Calculated properties

(11-20)-oriented Zn2CdMgS4 surface in P3m1, film thickness 5.9 Å / DFT (PBEsol) / E_surf: 0.5 J m⁻²
(010)-oriented Ti2Hf2CN surface in Cmmm, film thickness 3.8 Å / SevenNet-l3i5 (machine-learned potential) / E_surf: 1.8 J m⁻²
(11-20)-oriented FeCu surface in R-3m, film thickness 6.2 Å / DFT (PBEsol) / E_surf: 2.3 J m⁻²
(010)-oriented PdPtGe2 surface in Pmc2_1, film thickness 12.3 Å / PET-OMat-S (machine-learned potential) / E_surf: 1.3 J m⁻²
Au3Cd2 in C2/m, (001) surface, 14.2 Å film / PET-OMat-S (machine-learned potential) / E_surf: 0.7 J m⁻²
(110)-oriented Al2CuNi surface in P4/mmm, film thickness 8.3 Å / DFT-LDA (remark: doubtful: it includes the strain energy of another functional's geometry) / E_surf: 1.7 J m⁻²
(11-20)-oriented AlGaAsSb surface in P3m1, film thickness 4.2 Å / PET-MAD-S 1.6 (machine-learned potential) / E_surf: 0.5 J m⁻²
rock-salt ScP in Fm-3m, (001) surface, 13.3 Å film / DFT (r2SCAN) (remark: doubtful: it includes the strain energy of another functional's geometry) / E_surf: 0.8 J m⁻²
(110)-oriented rock-salt lanthanum monoselenide surface, film thickness 8.5 Å / DFT (PBEsol) / E_surf: 1.0 J m⁻²
(110)-oriented rutile-type silica surface, film thickness 5.9 Å / DFT (PBEsol) / E_surf: 1.0 J m⁻²; vs measured: SiO2 (amorphous): mean surface energy = 0.259 J/m² (296 K, surface in air, HF solution calorimetry)
NbN in I41md, (110) surface, 4.1 Å film / MACE-MPA-0+D3(BJ) (machine-learned potential) / E_surf: 3.2 J m⁻²
(001)-oriented δ′-dititanium nitride surface, film thickness 11.0 Å / rev-vdW-DF2 (remark: doubtful: it includes the strain energy of another functional's geometry) / E_surf: 2.2 J m⁻²
(111)-oriented cubic rubidium hexabromostannate surface, film thickness 6.4 Å / PET-OMAD-S (machine-learned potential) / E_surf: 0.0 J m⁻²
(001)-oriented CuAg surface in C2/m, film thickness 8.6 Å / MACE-MPA-0 (machine-learned potential) / E_surf: 0.9 J m⁻²
(001)-oriented Ni2Co3 surface in C2/m, film thickness 7.7 Å / PET-OMat-S (machine-learned potential) / E_surf: 2.6 J m⁻²
TaNbN in P3m1, (11-20) surface, 7.7 Å film / DFT (r2SCAN) (remark: doubtful: it includes the strain energy of another functional's geometry) / E_surf: 2.8 J m⁻²
(101)-oriented YB2C2 surface in P4/mbm, film thickness 8.8 Å / DFT (PBE) (remark: doubtful: it includes the strain energy of another functional's geometry) / E_surf: 2.0 J m⁻²
(11-20)-oriented ZnCdO2 surface in R3m, film thickness 6.7 Å / DFT (PBEsol) / E_surf: 0.8 J m⁻²
HfTiO4 in C2/m, (100) surface, 15.4 Å film / DFT (PBE) / E_surf: 0.9 J m⁻²
(11-20)-oriented Pt3Ti3Ge2Si surface in P3m1, film thickness 8.4 Å / PET-OMat-S (machine-learned potential) / E_surf: 1.9 J m⁻²
(001)-oriented α-lanthanum dicarbide surface, film thickness 6.5 Å / DFT (PBEsol) / E_surf: 0.9 J m⁻²
(100)-oriented Pd2PbAs2 surface in P4/nmm, film thickness 8.8 Å / DFT (PBEsol) (remark: doubtful: it includes the strain energy of another functional's geometry) / E_surf: 0.7 J m⁻²
hexagonal Y2O2S in P-3m1, (11-20) surface, 7.6 Å film / MACE-MPA-0 (machine-learned potential) / E_surf: 1.1 J m⁻²
(001)-oriented face-centered cubic gold surface, film thickness 8.3 Å / CHGNet 0.3.0 (machine-learned potential) / E_surf: 0.4 J m⁻²; vs measured: Au (fcc, Fm-3m): mean surface energy = 1.4 J/m² (solid surface tension)
(11-20)-oriented AlInMgO4 surface in R3m, film thickness 8.2 Å / DFT (PBE) (remark: doubtful: it includes the strain energy of another functional's geometry) / E_surf: 1.2 J m⁻²
(010)-oriented WGeSi surface in Cm, film thickness 4.6 Å / DFT (PBEsol) / E_surf: 2.1 J m⁻²
(100)-oriented Pb3NiP4 surface in I-42m, film thickness 5.9 Å / DFT (r2SCAN) (remark: doubtful: it includes the strain energy of another functional's geometry) / E_surf: 0.3 J m⁻²
(11-20)-oriented rhombohedral germanium telluride surface, film thickness 12.5 Å / SevenNet-l3i5 (machine-learned potential) / E_surf: 0.3 J m⁻²
(0001)-oriented D019 yttrium trialuminide surface in P6_3/mmc, film thickness 9.1 Å / DFT (PBEsol) / E_surf: 1.4 J m⁻²
(001)-oriented Bi2Fe2CuAu surface in P-4m2, film thickness 15.2 Å / DFT (PBE) / E_surf: 0.4 J m⁻²
(010)-oriented copper germanium selenide surface in Cc, film thickness 17.9 Å / DFT (r2SCAN) / E_surf: 0.4 J m⁻²
(10-10)-oriented cinnabar-type mercury selenide surface, film thickness 13.5 Å / DFT (PBEsol) / E_surf: 0.3 J m⁻²